{"formula": "Be2TeSe", "sg": "I-42d", "case": "point defect N_Te", "xc": "HSE06", "trap level E_t − E_v (0/-) [eV]": 0.10, "trap depth E_c − E_t (0/-) [eV]": 2.86}
{"formula": "GaAlP2", "sg": "P-4m2", "case": "point defect P_Ga", "xc": "HSE06", "trap level E_t − E_v (2+/+) [eV]": 1.16, "trap depth E_c − E_t (2+/+) [eV]": 1.13, "trap level E_t − E_v (+/0) [eV]": 1.36, "trap depth E_c − E_t (+/0) [eV]": 0.93, "trap level E_t − E_v (0/-) [eV]": 2.23, "trap depth E_c − E_t (0/-) [eV]": 0.05}
{"formula": "stannite copper cadmium tin sulphide", "sg": "I-42m", "case": "point defect Al_Sn", "xc": "HSE06", "trap level E_t − E_v (0/-) [eV]": 0.06, "trap depth E_c − E_t (0/-) [eV]": 1.12}
{"formula": "BaTiO3 (barium metatitanate)", "sg": "C2221", "case": "point defect H_i", "xc": "HSE06", "remark": "further charges may be stable", "trap level E_t − E_v (+/0) [eV]": 3.51, "trap depth E_c − E_t (+/0) [eV]": 0.09}
{"formula": "Mg4Te3S", "sg": "Pmn21", "case": "S vacancy", "xc": "DD-RSH-CAM", "remark": "further charges may be stable", "trap level E_t − E_v (2+/0) [eV]": 1.82, "trap depth E_c − E_t (2+/0) [eV]": 2.21, "trap level E_t − E_v (0/-) [eV]": 3.47, "trap depth E_c − E_t (0/-) [eV]": 0.56}
{"formula": "C24H18Cu2I2N4O3", "sg": "C2", "case": "point defect Va_H", "xc": "HSE06", "remark": "further charges may be stable", "trap level E_t − E_v (0/-) [eV]": 1.11, "trap depth E_c − E_t (0/-) [eV]": 1.27}
{"formula": "SnGe3O8", "sg": "Immm", "case": "point defect O_i", "xc": "r²SCAN with HSE06 band edges", "trap level E_t − E_v (+/0) [eV]": 1.00, "trap depth E_c − E_t (+/0) [eV]": 2.27, "trap level E_t − E_v (0/2-) [eV]": 3.22, "trap depth E_c − E_t (0/2-) [eV]": 0.06}
{"formula": "HfO2 (hafnium(IV) oxide)", "sg": "Pca21", "case": "H_i-Sc_Hf", "xc": "PBE0", "trap level E_t − E_v (+/0) [eV]": 0.92, "trap level E_t − E_v (0/2-) [eV]": 4.68}